Relaxed structures from a DFT study of these cases:
- Fe on Ga's site with added H near the interface of Al2O3 on GaN(0001)
- Fe on Ga's site near the interface of Al2O3 on GaN(0001)

They can include metastable forms and reference structures, such as a clean host or a free molecule. Learned potentials proposed many of the starting structures, and made any amorphous part.

A periodic cell (Al52FeGa74H4N75O79, net moment 3 μB), relaxed in r2SCAN:
285
Lattice="11.4785 0 0 -0.4415 11.47 0 -0.3313 -0.3754 23.6772" pbc="T T T"
N 7.859 5.503 0.038
N 0.792 10.093 0.033
N 8.738 2.462 0.108
N 2.523 4.012 0.081
N 10.952 4.792 0.123
N 6.96 8.559 0.149
N 6.537 0.177 0.229
N 0.334 1.694 0.188
N 4.745 6.27 0.169
N 3.903 9.37 0.188
N 1.682 7.067 0.25
N 10.043 7.837 0.289
N 9.152 10.893 0.282
Ga 5.158 1.49 0.672
Ga 2.157 2.2 0.7
Ga 7.353 3.743 0.673
Ga 2.543 10.633 0.742
Ga 8.297 0.738 0.848
Ga 10.472 3.015 0.767
Ga 4.31 4.474 0.752
Ga 1.222 5.249 0.803
Ga 9.574 6.009 0.803
Ga 6.553 6.755 0.772
Ga 3.479 7.579 0.82
Ga 0.34 8.362 0.83
Ga 5.667 9.833 0.826
Ga 10.964 11.342 0.794
Ga 8.681 9.087 0.883
N 5.184 1.45 2.661
N 2.111 2.211 2.669
N 10.5 2.98 2.718
N 7.394 3.735 2.673
N 4.305 4.497 2.714
N 1.225 5.272 2.745
N 6.527 6.793 2.732
N 2.539 10.63 2.705
N 10.951 11.381 2.736
N 8.285 0.699 2.774
N 9.61 6.021 2.752
N 3.433 7.57 2.757
N 0.351 8.337 2.765
N 8.719 9.095 2.805
N 5.645 9.861 2.762
Ga 3.43 0.945 3.339
Ga 5.638 3.222 3.332
Ga 6.505 0.192 3.367
Ga 0.352 1.706 3.352
Ga 8.725 2.491 3.368
Ga 2.546 3.985 3.36
Ga 10.94 4.756 3.387
Ga 7.837 5.505 3.361
Ga 4.759 6.28 3.36
Ga 1.668 7.053 3.398
Ga 10.056 7.809 3.389
Ga 6.952 8.574 3.405
Ga 3.865 9.365 3.373
Ga 0.794 10.118 3.396
Ga 9.175 10.889 3.391
N 6.515 0.186 5.316
N 3.423 0.946 5.297
N 0.348 1.701 5.309
N 8.739 2.473 5.325
N 5.642 3.23 5.293
N 2.537 3.992 5.319
N 10.94 4.753 5.341
N 7.845 5.52 5.312
N 4.753 6.298 5.314
N 1.655 7.053 5.348
N 10.058 7.811 5.338
N 6.96 8.592 5.347
N 3.86 9.365 5.326
N 0.782 10.111 5.338
N 9.179 10.882 5.337
Ga 5.185 1.453 5.948
Ga 4.313 4.505 5.927
Ga 11.387 -0.078 5.969
Ga 8.287 0.683 5.959
Ga 2.104 2.208 5.971
Ga 10.509 2.965 5.977
Ga 7.406 3.74 5.952
Ga 1.221 5.269 5.991
Ga 9.608 6.027 5.967
Ga 6.526 6.798 5.951
Ga 3.425 7.575 5.957
Ga 0.334 8.334 5.996
Ga 8.74 9.092 5.97
Ga 5.628 9.875 5.961
Ga 2.538 10.643 5.976
N -0.07 -0.099 7.915
N 8.298 0.665 7.912
N 5.182 1.457 7.895
N 2.103 2.208 7.932
N 10.524 2.946 7.939
N 7.418 3.737 7.901
N 4.314 4.516 7.871
N 9.604 6.015 7.917
N 6.538 6.813 7.895
N 3.418 7.582 7.906
N 8.759 9.084 7.92
N 5.627 9.883 7.908
N 2.534 10.654 7.924
N 1.215 5.268 7.962
N 0.327 8.322 7.952
Ga 8.741 2.448 8.54
Ga 5.637 3.239 8.505
Ga 2.572 3.985 8.543
Ga 4.763 6.306 8.49
Ga 6.972 8.616 8.515
Ga 3.853 9.374 8.548
Ga 6.513 0.204 8.555
Ga 3.43 0.943 8.588
Ga 0.362 1.663 8.62
Ga 10.905 4.747 8.58
Ga 7.84 5.526 8.558
Ga 1.669 7.07 8.589
Ga 10.057 7.783 8.592
Fe 0.784 10.105 8.622
Ga 9.2 10.867 8.566
N 5.634 3.254 10.431
N 4.782 6.321 10.412
N 6.994 8.663 10.446
N 6.495 0.249 10.504
N 3.407 0.924 10.542
N 8.744 2.447 10.478
N 2.604 3.971 10.505
N 7.815 5.529 10.52
N 10.07 7.742 10.544
N 3.863 9.374 10.486
N 9.23 10.878 10.514
N 0.354 1.625 10.619
N 10.878 4.736 10.555
N 1.701 7.021 10.568
N 0.831 9.981 10.588
Ga 7.396 3.714 11.049
Ga 1.227 5.209 11.005
Ga 10.481 2.918 11.138
Ga 4.38 4.557 11.068
Ga 6.514 6.866 11.069
Ga 3.491 7.587 11.09
Ga 8.78 9.104 11.089
Ga 5.641 9.921 11.06
Ga 8.291 0.662 11.172
Ga 5.153 1.521 11.171
Ga 2.129 2.209 11.205
Ga 2.548 10.608 11.212
Ga 9.536 6.011 11.276
Ga 0.341 8.225 11.264
Ga -0.497 11.257 11.286
H 8.333 0.599 12.705
O 1.103 5.027 12.838
O 6.589 7.383 12.833
O 4.795 1.942 12.945
O 7.32 3.368 12.873
O 4.774 4.781 12.912
O 3.884 7.508 12.892
O 9.08 8.965 12.92
O 5.349 9.993 12.877
O 1.836 2.453 13.044
O 10.396 3 13.077
O 9.036 6.129 13.135
O -0.239 10.709 13.085
O 2.57 10.845 13.1
O 0.224 7.85 13.174
Al 5.605 3.314 13.742
Al 8.147 7.673 13.661
Al 0.508 3.588 13.789
Al 5.302 8.378 13.806
Al 8.73 2.903 13.882
Al 4.028 6.065 13.919
Al 0.839 6.375 13.941
Al 4.181 10.888 13.934
Al 10.575 9.203 14.068
Al 1.139 11.15 14.304
Al 2.843 2.41 14.527
O 8.648 1.332 14.747
O -0.291 5.232 14.828
O 2.428 6.199 14.763
Al 9.34 5.735 14.914
O 6.969 8.619 14.852
O 5.528 0.473 15.011
O 4.116 3.609 14.994
O 4.258 9.418 14.972
O 5.085 6.854 15.062
O 9.648 7.625 15.102
O 0.411 0.793 15.16
O 3.032 0.761 15.232
O 6.645 2.981 15.227
O 8.976 4.015 15.184
O 0.714 9.639 15.232
O 9.443 10.247 15.213
Al 10.14 0.504 15.363
O 1.356 3.154 15.36
Al 7.018 1.177 15.589
O 7.53 5.942 15.653
Al 7.961 9.642 15.941
Al 6.503 7.319 16.126
Al 7.46 4.222 16.29
Al 4.492 0.847 16.499
Al 2.419 6.497 16.51
Al 0.623 1.974 16.629
Al -0.16 5.063 16.631
O 7.252 11.095 16.555
Al 4.343 3.971 16.724
Al 4.071 9.162 16.662
O 10.324 1.438 16.839
O 2.584 8.223 16.844
O 0.745 6.495 16.904
Al 0.978 9.114 16.889
O 9.729 5.827 16.961
Al 9.622 7.613 17.019
O 7.971 8.275 17.083
O 6.144 1.443 17.206
O 3.814 2.378 17.282
O 5.327 8.058 17.349
O 5.921 4.53 17.369
O 3.229 5.221 17.415
O 10.769 8.907 17.434
O -0.019 3.552 17.508
O 3.973 10.758 17.458
O 8.501 3.821 17.774
Al 9.562 2.462 18.024
Al 7.144 0.371 18.076
O 1.504 1.393 18.111
O 1.555 9.863 18.476
Al 9.058 5.364 18.696
O 8.491 1.193 18.757
Al 3.301 2.329 18.971
O 9.696 7.229 19.002
Al 5.069 7.682 19.064
Al 10.265 9.306 19.116
Al 1.526 -0.014 19.206
Al 5.89 4.644 19.197
O 2.13 3.682 19.346
O 5.902 10.801 19.251
O -0.635 11.024 19.31
Al 0.306 3.474 19.386
O 10.705 4.965 19.448
Al 2.925 5.326 19.374
O 4.645 6.017 19.422
O 3.743 8.818 19.423
O 8.675 10.126 19.352
Al 4.086 10.659 19.358
O 10.561 2.2 19.505
O 1.672 6.648 19.46
O 3.392 0.612 19.599
Al 9.857 0.505 19.679
O 4.805 3.278 19.672
O 7.532 5.213 19.705
Al 1.94 8.452 19.651
Al -0.197 6.672 19.815
O 6.495 8.099 19.938
Al 7.107 9.692 19.866
O 0.111 8.509 20.078
O 1.576 -0.273 21.137
O 6.727 2.092 21.343
O 0.533 3.628 21.312
O 3.041 5.14 21.303
O 3.974 10.627 21.324
O 9.317 0.633 21.412
O 5.802 4.778 21.533
O 2.036 8.657 21.471
O 3.4 2.293 21.551
Al 5.236 2.946 21.556
O 8.959 3.862 21.58
O 10.782 6.323 21.557
O 7.235 9.764 21.636
Al 3.161 0.464 21.676
Al 7.599 5.136 21.65
O 8.018 6.926 21.725
O 4.825 7.647 21.743
O 10.021 9.267 21.738
Al 0.471 9.598 21.763
Al 8.343 2.138 21.897
Al 2.231 3.649 21.87
Al 10.605 4.524 21.918
Al 6.627 8.073 21.889
Al 4.473 5.901 21.984
Al 3.661 9.009 22.012
Al 9.626 7.53 22.141
Al 8.759 10.482 22.142
H -0.018 1.298 22.843
H 6.24 -0.228 22.885
H 1.35 6.718 22.907
N 3.09 0.517 23.65
N 5.257 2.871 23.649

A periodic cell (Al52FeGa74H4N75O79, net moment 5 μB), relaxed in r2SCAN:
285
Lattice="11.4785 0 0 -0.4415 11.47 0 -0.3313 -0.3754 23.6772" pbc="T T T"
N 7.861 5.501 0.037
N 0.793 10.091 0.034
N 8.74 2.46 0.108
N 2.525 4.009 0.079
N 10.953 4.789 0.122
N 6.963 8.557 0.149
N 6.539 0.176 0.229
N 0.336 1.691 0.188
N 4.748 6.267 0.168
N 1.684 7.065 0.25
N 3.905 9.368 0.188
N 10.045 7.835 0.29
N 9.154 10.892 0.282
Ga 5.159 1.487 0.671
Ga 2.158 2.197 0.7
Ga 7.354 3.741 0.673
Ga 2.544 10.63 0.742
Ga 8.3 0.736 0.849
Ga 10.474 3.012 0.767
Ga 4.312 4.471 0.751
Ga 1.223 5.246 0.801
Ga 9.575 6.007 0.802
Ga 6.555 6.753 0.771
Ga 3.481 7.576 0.817
Ga 0.342 8.36 0.831
Ga 5.669 9.831 0.825
Ga 10.966 11.34 0.795
Ga 8.684 9.086 0.884
N 5.185 1.446 2.661
N 2.112 2.206 2.67
N 10.502 2.976 2.719
N 7.396 3.732 2.673
N 4.307 4.493 2.713
N 1.227 5.267 2.742
N 6.53 6.79 2.731
N 2.54 10.626 2.706
N 10.954 11.378 2.737
N 8.287 0.696 2.776
N 9.612 6.018 2.752
N 3.437 7.566 2.753
N 0.354 8.334 2.766
N 8.723 9.094 2.806
N 5.649 9.859 2.761
Ga 3.432 0.941 3.339
Ga 5.64 3.218 3.332
Ga 6.507 0.189 3.367
Ga 0.353 1.702 3.356
Ga 8.727 2.488 3.369
Ga 2.548 3.98 3.359
Ga 10.942 4.753 3.387
Ga 7.84 5.502 3.36
Ga 4.763 6.276 3.357
Ga 1.673 7.047 3.392
Ga 10.058 7.806 3.388
Ga 6.956 8.571 3.405
Ga 3.87 9.36 3.368
Ga 0.795 10.116 3.4
Ga 9.178 10.887 3.395
N 6.517 0.183 5.316
N 3.424 0.939 5.298
N 0.348 1.697 5.313
N 8.74 2.471 5.326
N 5.644 3.225 5.293
N 2.54 3.985 5.318
N 10.943 4.75 5.34
N 7.849 5.517 5.312
N 4.759 6.291 5.311
N 1.665 7.042 5.339
N 10.061 7.809 5.338
N 6.966 8.588 5.347
N 3.867 9.356 5.319
N 0.784 10.108 5.343
N 9.182 10.882 5.342
Ga 5.186 1.449 5.948
Ga 4.315 4.5 5.926
Ga 11.388 -0.08 5.986
Ga 8.288 0.682 5.962
Ga 2.104 2.202 5.972
Ga 10.509 2.964 5.979
Ga 7.407 3.738 5.952
Ga 1.225 5.261 5.988
Ga 9.611 6.025 5.966
Ga 6.53 6.795 5.95
Ga 3.432 7.568 5.95
Ga 0.344 8.32 5.983
Ga 8.745 9.093 5.973
Ga 5.634 9.871 5.959
Ga 2.548 10.631 5.968
N -0.088 -0.082 7.938
N 8.289 0.67 7.914
N 5.175 1.454 7.895
N 2.096 2.199 7.934
N 10.517 2.956 7.941
N 7.414 3.739 7.902
N 4.313 4.511 7.87
N 9.605 6.02 7.917
N 6.541 6.813 7.894
N 3.426 7.573 7.899
N 0.344 8.299 7.934
N 8.766 9.091 7.923
N 5.634 9.881 7.906
N 2.548 10.634 7.913
N 1.218 5.258 7.96
Ga 8.737 2.451 8.541
Ga 5.635 3.235 8.505
Ga 2.572 3.977 8.542
Ga 4.769 6.3 8.488
Ga 6.979 8.616 8.515
Ga 3.865 9.362 8.54
Ga 6.508 0.203 8.555
Ga 3.424 0.934 8.584
Ga 0.348 1.672 8.629
Ga 10.904 4.751 8.579
Ga 7.842 5.527 8.558
Ga 1.679 7.055 8.577
Ga 10.063 7.787 8.587
Fe 0.789 10.086 8.614
Ga 9.191 10.88 8.578
N 5.631 3.255 10.431
N 4.781 6.321 10.411
N 6.99 8.666 10.447
N 6.487 0.251 10.503
N 3.4 0.925 10.539
N 8.74 2.452 10.48
N 2.601 3.974 10.504
N 7.814 5.533 10.52
N 10.07 7.752 10.54
N 3.856 9.375 10.48
N 9.217 10.888 10.524
N 0.346 1.636 10.626
N 10.876 4.744 10.555
N 1.698 7.027 10.561
N 0.804 10.012 10.591
Ga 7.392 3.72 11.05
Ga 1.225 5.215 11.003
Ga 10.474 2.928 11.141
Ga 4.377 4.558 11.068
Ga 6.511 6.87 11.069
Ga 3.489 7.588 11.086
Ga 8.775 9.11 11.091
Ga 5.635 9.923 11.059
Ga 8.279 0.669 11.177
Ga 5.147 1.522 11.17
Ga 2.124 2.212 11.204
Ga 2.541 10.612 11.21
Ga 9.535 6.02 11.274
Ga 0.34 8.233 11.258
Ga -0.511 11.272 11.3
H 8.311 0.613 12.71
O 1.103 5.032 12.836
O 6.584 7.387 12.834
O 4.791 1.941 12.945
O 7.317 3.373 12.875
O 4.771 4.782 12.913
O 3.88 7.51 12.889
O 9.075 8.967 12.921
O 5.338 9.999 12.876
O 1.835 2.456 13.043
O 10.395 3.006 13.08
O 9.034 6.134 13.134
O -0.253 10.718 13.099
O 2.56 10.843 13.095
O 0.224 7.856 13.168
Al 5.604 3.314 13.742
Al 8.142 7.676 13.661
Al 0.509 3.593 13.79
Al 5.296 8.385 13.805
Al 8.728 2.906 13.884
Al 4.027 6.069 13.917
Al 0.838 6.381 13.938
Al 4.171 10.898 13.936
Al 10.569 9.206 14.071
Al 1.133 11.147 14.306
Al 2.844 2.408 14.524
O 8.651 1.335 14.75
O -0.29 5.238 14.827
O 2.427 6.202 14.761
Al 9.34 5.739 14.913
O 6.966 8.624 14.853
O 5.533 0.475 15.012
O 4.118 3.606 14.994
O 4.252 9.424 14.971
O 5.082 6.86 15.061
O 9.648 7.628 15.102
O 0.416 0.792 15.173
O 3.041 0.755 15.223
O 6.648 2.983 15.226
O 8.976 4.02 15.184
O 0.713 9.634 15.233
O 9.441 10.249 15.219
Al 10.144 0.506 15.367
O 1.358 3.154 15.359
Al 7.021 1.179 15.591
O 7.528 5.946 15.652
Al 7.958 9.645 15.943
Al 6.5 7.322 16.125
Al 7.46 4.226 16.288
Al 4.496 0.848 16.499
Al 2.42 6.499 16.509
Al 0.624 1.98 16.633
Al -0.159 5.07 16.631
O 7.251 11.098 16.559
Al 4.342 3.97 16.723
Al 4.07 9.165 16.661
O 10.323 1.446 16.841
O 2.586 8.224 16.846
O 0.745 6.503 16.902
Al 0.977 9.109 16.89
O 9.729 5.83 16.961
Al 9.62 7.616 17.019
O 7.969 8.276 17.083
O 6.145 1.447 17.207
O 3.812 2.376 17.28
O 5.327 8.061 17.349
O 5.92 4.531 17.367
O 3.227 5.221 17.414
O 10.767 8.908 17.435
O -0.012 3.559 17.508
O 3.974 10.76 17.459
O 8.501 3.825 17.773
Al 9.557 2.463 18.027
Al 7.142 0.374 18.079
O 1.505 1.398 18.116
O 1.555 9.863 18.475
Al 9.058 5.366 18.696
O 8.49 1.193 18.76
Al 3.297 2.327 18.969
O 9.695 7.23 19.004
Al 5.069 7.683 19.063
Al 10.265 9.308 19.118
Al 1.527 -0.015 19.207
Al 5.889 4.644 19.196
O 2.131 3.683 19.348
O 5.902 10.802 19.253
O -0.635 11.025 19.311
Al 0.307 3.475 19.385
O 10.704 4.966 19.449
Al 2.925 5.326 19.374
O 4.645 6.017 19.421
O 3.744 8.818 19.424
O 8.675 10.127 19.354
Al 4.087 10.659 19.359
O 10.56 2.203 19.503
O 1.672 6.648 19.46
O 3.392 0.611 19.6
Al 9.858 0.506 19.68
O 4.805 3.277 19.67
O 7.532 5.214 19.705
Al 1.94 8.452 19.651
Al -0.198 6.672 19.816
O 6.495 8.099 19.937
Al 7.107 9.693 19.866
O 0.112 8.509 20.079
O 1.577 -0.275 21.138
O 6.728 2.09 21.342
O 0.534 3.628 21.311
O 3.041 5.14 21.303
O 3.975 10.627 21.325
O 9.319 0.633 21.413
O 5.803 4.776 21.532
O 2.037 8.655 21.472
O 3.401 2.291 21.551
Al 5.236 2.944 21.554
O 8.96 3.861 21.579
Al 7.6 5.135 21.649
O 10.783 6.322 21.558
O 7.236 9.763 21.637
Al 3.162 0.463 21.677
O 8.019 6.924 21.725
O 4.827 7.646 21.743
O 10.021 9.266 21.738
Al 0.472 9.596 21.764
Al 8.344 2.137 21.897
Al 2.232 3.648 21.868
Al 10.605 4.523 21.917
Al 6.629 8.072 21.888
Al 4.475 5.9 21.983
Al 3.662 9.008 22.011
Al 9.627 7.529 22.142
Al 8.76 10.481 22.142
H -0.017 1.295 22.844
H 6.243 -0.229 22.885
H 1.349 6.716 22.907
N 5.259 2.869 23.648
N 3.091 0.515 23.65

A periodic cell (Al52FeGa74H4N75O79, charge -1, net moment 4 μB), relaxed in r2SCAN:
285
Lattice="11.4785 0 0 -0.4415 11.47 0 -0.3313 -0.3754 23.6772" pbc="T T T"
N 7.863 5.502 0.033
N 0.793 10.092 0.027
N 8.741 2.461 0.103
N 2.526 4.011 0.076
N 10.955 4.79 0.117
N 6.964 8.557 0.143
N 6.541 0.177 0.221
N 0.336 1.692 0.181
N 4.75 6.268 0.163
N 1.685 7.066 0.243
N 3.907 9.369 0.184
N 10.047 7.836 0.284
N 9.155 10.892 0.277
Ga 5.161 1.488 0.671
Ga 2.159 2.199 0.699
Ga 7.357 3.742 0.674
Ga 2.545 10.631 0.743
Ga 8.301 0.737 0.848
Ga 10.476 3.014 0.767
Ga 4.313 4.473 0.752
Ga 1.224 5.248 0.801
Ga 9.578 6.008 0.803
Ga 6.557 6.754 0.772
Ga 3.482 7.576 0.816
Ga 0.344 8.361 0.831
Ga 5.672 9.833 0.824
Ga 10.967 11.341 0.795
Ga 8.685 9.086 0.883
N 5.189 1.448 2.653
N 2.114 2.209 2.66
N 10.502 2.98 2.712
N 7.397 3.735 2.668
N 4.309 4.495 2.708
N 1.229 5.269 2.737
N 9.614 6.02 2.747
N 6.532 6.792 2.727
N 3.439 7.566 2.746
N 2.541 10.628 2.699
N 10.956 11.38 2.731
N 8.288 0.699 2.769
N 0.356 8.336 2.759
N 8.724 9.094 2.798
N 5.653 9.861 2.754
Ga 3.433 0.943 3.339
Ga 5.642 3.22 3.335
Ga 6.509 0.191 3.369
Ga 0.356 1.704 3.356
Ga 8.729 2.49 3.372
Ga 2.549 3.981 3.363
Ga 10.944 4.755 3.39
Ga 7.843 5.504 3.363
Ga 4.763 6.279 3.361
Ga 1.674 7.05 3.397
Ga 10.062 7.809 3.393
Ga 6.959 8.574 3.408
Ga 3.871 9.361 3.369
Ga 0.797 10.117 3.409
Ga 9.18 10.889 3.396
N 6.517 0.185 5.312
N 3.427 0.948 5.284
N 0.351 1.706 5.3
N 8.742 2.473 5.323
N 5.646 3.229 5.289
N 2.542 3.988 5.315
N 10.945 4.756 5.338
N 7.85 5.519 5.309
N 4.761 6.293 5.309
N 1.668 7.044 5.333
N 10.062 7.811 5.332
N 6.968 8.59 5.344
N 3.873 9.354 5.307
N 0.785 10.11 5.34
N 9.179 10.883 5.33
Ga 4.316 4.503 5.929
Ga 11.388 -0.074 5.996
Ga 8.29 0.681 5.966
Ga 5.184 1.451 5.953
Ga 2.106 2.201 5.974
Ga 10.514 2.967 5.983
Ga 7.409 3.74 5.955
Ga 1.228 5.267 5.995
Ga 9.614 6.032 5.973
Ga 6.532 6.798 5.953
Ga 3.431 7.573 5.954
Ga 0.347 8.325 6.014
Ga 8.751 9.096 5.978
Ga 5.632 9.871 5.964
Ga 2.553 10.636 5.98
N 11.361 -0.032 7.906
N 8.283 0.673 7.913
N 5.184 1.468 7.894
N 2.102 2.202 7.931
N 10.515 2.972 7.939
N 7.414 3.742 7.901
N 4.316 4.516 7.871
N 9.594 6.016 7.918
N 6.542 6.815 7.895
N 3.428 7.576 7.9
N 0.331 8.24 7.929
N 8.769 9.094 7.923
N 5.642 9.878 7.906
N 2.599 10.664 7.884
N 1.226 5.245 7.961
Ga 6.507 0.205 8.549
Ga 8.741 2.451 8.535
Ga 5.638 3.239 8.505
Ga 2.574 3.971 8.542
Ga 4.766 6.308 8.487
Ga 6.987 8.621 8.513
Ga 3.848 9.381 8.532
Ga 3.425 0.922 8.578
Ga 0.346 1.667 8.618
Ga 10.906 4.758 8.575
Ga 7.841 5.527 8.556
Ga 1.669 7.06 8.572
Ga 10.078 7.789 8.582
Fe 0.787 10.097 8.63
Ga 9.215 10.89 8.567
N 5.632 3.254 10.434
N 4.781 6.321 10.412
N 6.994 8.664 10.448
N 6.487 0.249 10.501
N 3.4 0.919 10.544
N 8.739 2.453 10.477
N 2.602 3.968 10.508
N 7.812 5.53 10.521
N 10.068 7.745 10.546
N 3.857 9.375 10.48
N 9.218 10.888 10.523
N 0.346 1.633 10.627
N 10.876 4.741 10.556
N 1.699 7.018 10.567
N 0.801 9.993 10.675
Ga 7.393 3.716 11.048
Ga 1.226 5.211 10.999
Ga 5.633 9.921 11.047
Ga 10.478 2.922 11.131
Ga 4.375 4.557 11.064
Ga 6.512 6.87 11.063
Ga 3.485 7.59 11.079
Ga 8.783 9.11 11.082
Ga 8.283 0.665 11.167
Ga 5.142 1.517 11.165
Ga 2.122 2.203 11.201
Ga 2.523 10.599 11.211
Ga 9.535 6.018 11.266
Ga 0.343 8.236 11.262
Ga -0.501 11.254 11.298
H 8.307 0.631 12.704
O 1.099 5.03 12.838
O 6.586 7.38 12.835
O 4.803 1.937 12.947
O 7.319 3.379 12.879
O 4.766 4.779 12.915
O 3.882 7.506 12.888
O 9.074 8.975 12.924
O 5.351 9.988 12.873
O 1.835 2.457 13.052
O 10.393 3.003 13.081
O 9.03 6.133 13.135
O -0.278 10.748 13.139
O 2.569 10.86 13.118
O 0.214 7.858 13.19
Al 5.604 3.315 13.736
Al 8.146 7.679 13.653
Al 0.507 3.589 13.782
Al 5.299 8.374 13.796
Al 8.731 2.901 13.879
Al 4.02 6.065 13.915
Al 0.831 6.38 13.936
Al 4.186 10.883 13.924
Al 10.571 9.221 14.062
Al 1.133 11.16 14.309
Al 2.833 2.42 14.537
O 8.647 1.333 14.756
O -0.301 5.244 14.828
O 2.42 6.203 14.764
Al 9.332 5.736 14.906
O 6.965 8.616 14.855
O 5.521 0.466 15.014
O 4.112 3.613 15
O 4.257 9.413 14.969
O 5.079 6.849 15.063
O 9.635 7.621 15.109
O 0.417 0.804 15.186
O 6.637 2.98 15.231
O 8.973 4.014 15.186
O 0.723 9.651 15.246
O 9.441 10.244 15.235
O 3.022 0.783 15.259
Al 10.146 0.502 15.361
O 1.344 3.171 15.368
Al 7.012 1.175 15.587
O 7.525 5.936 15.663
Al 7.954 9.638 15.945
Al 6.497 7.315 16.122
Al 7.458 4.218 16.291
Al 4.482 0.849 16.497
Al 2.414 6.492 16.511
Al 0.619 1.976 16.636
Al -0.166 5.054 16.624
O 7.238 11.089 16.557
Al 4.345 3.971 16.727
Al 4.066 9.159 16.656
O 10.317 1.429 16.848
O 0.748 6.47 16.927
O 2.578 8.219 16.852
Al 0.98 9.126 16.895
O 9.727 5.825 16.971
Al 9.619 7.612 17.013
O 7.967 8.273 17.091
O 6.137 1.443 17.206
O 3.813 2.382 17.294
O 5.323 8.056 17.347
O 5.921 4.527 17.376
O 3.235 5.224 17.42
O 10.775 8.895 17.439
O -0.035 3.547 17.513
O 3.969 10.755 17.456
O 8.498 3.818 17.777
Al 9.559 2.46 18.026
Al 7.138 0.371 18.074
O 1.495 1.403 18.128
O 1.559 9.869 18.482
Al 9.059 5.362 18.696
O 8.484 1.19 18.759
Al 3.302 2.332 18.98
O 9.696 7.231 19.012
Al 5.069 7.681 19.061
Al 10.261 9.296 19.12
Al 1.523 -0.012 19.212
Al 5.892 4.644 19.203
O 5.898 10.798 19.25
O 2.129 3.686 19.345
O 8.673 10.123 19.346
O -0.637 11.017 19.312
Al 0.304 3.467 19.386
Al 2.926 5.326 19.372
O 4.647 6.016 19.425
O 3.744 8.816 19.422
Al 4.083 10.657 19.353
O 10.555 2.196 19.509
O 10.704 4.961 19.456
O 1.676 6.648 19.468
O 3.393 0.611 19.599
Al 9.853 0.499 19.674
O 4.807 3.279 19.677
O 7.535 5.214 19.706
Al 1.942 8.452 19.651
Al -0.194 6.669 19.813
O 6.496 8.096 19.934
Al 7.106 9.69 19.861
O 0.116 8.507 20.079
O 1.576 -0.272 21.137
O 6.73 2.091 21.338
O 0.535 3.623 21.31
O 3.044 5.138 21.301
O 3.975 10.627 21.32
O 9.315 0.629 21.408
O 3.398 2.291 21.545
O 5.806 4.778 21.529
O 2.039 8.659 21.47
Al 5.239 2.946 21.56
O 8.961 3.86 21.576
O 10.787 6.323 21.556
O 7.236 9.762 21.63
Al 3.163 0.462 21.677
Al 7.603 5.136 21.653
O 8.021 6.925 21.721
O 4.827 7.647 21.739
O 10.02 9.266 21.729
Al 0.473 9.597 21.763
Al 8.346 2.136 21.895
Al 2.232 3.648 21.869
Al 10.607 4.523 21.914
Al 6.63 8.072 21.887
Al 4.476 5.9 21.981
Al 3.664 9.009 22.011
Al 9.629 7.529 22.138
Al 8.759 10.48 22.14
H -0.016 1.296 22.837
H 6.245 -0.227 22.878
H 1.35 6.716 22.9
N 3.093 0.515 23.645
N 5.26 2.87 23.642
